Calculated properties

Compound; Space group; Method; Theoretical smallest direct gap [eV]
C8H5BrN2O6; P-1, triclinic; HSE06+D3(BJ); 3.668